DFT results

a shorted capacitor of tetragonal (P4mm) PbTiO3 (001) between Ru-ended RuAl(001) electrodes, 16 cation planes thick, ending in TiO2 below and PbO above, CsCl-type RuAl strained to fit the film, abrupt single-domain model by LDA on r²SCAN+rVV10 geometries (remark: not checked against measurements; the electrode is strained by up to 8.0%; carriers spilled into the film in r2SCAN+rVV10, so barriers and fields reflect a pinned band edge, not the interface; such voltages were far off in lab checks, mostly with the wrong sign) → built-in voltage V$_{bi}$ (top minus bottom electron barrier, D = 0) 0.16 V
(101) surface of α-cristobalite SiO$_{2}$ with 4.9 Q³ silanols/nm², band of the Hf-O stretch of OH bonded to Hf (mixed with the Zr-O stretch of O bonded to Hf and Zr; one mode per cell) at the reacting site after the step Hf-O-H* + ZrCl4 → Hf-O-ZrCl3* + HCl (earlier: HfCl4 binds at O-H and loses Cl as HCl, then H2O replaces the grafted group's Cl with OH, releasing HCl (three times)), supercell cross-section 1.6 nm² by r²SCAN+rVV10 (remark: not checked against measurements; the product may have lower forms; less sure, as it couples to atoms that were held) → infrared intensity per cell for polarization perpendicular to the surface 9.8 km/mol
a regular Si-O bond near the interface of SiO2 on Si0.75Ge0.25(001) strained to Si, 0.8 Å into the amorphous SiO2 from interface 1, total charge 0, reaction: among the atoms of Si-O + HCl, a step that breaks Cl-H and forms Si-Cl and O-H by RPBE (remark: one path at one site in one model; not checked against measurements) → E$_{IS}$ − E(site⁰) − E(HCl, gas) 1.35 eV, final-state energy relative to the isolated neutral site and gas-phase HCl 2.48 eV
W(CO)$_{6}$ on the fully Si–CH$_{3}$ terminated Si(111) surface, undissociated, 0.87 molecules/nm² by RPBE-D3//r²SCAN+rVV10 (remark: not checked against measurements) → adsorption energy E$_{ads}$ (negative = exothermic) -0.33 eV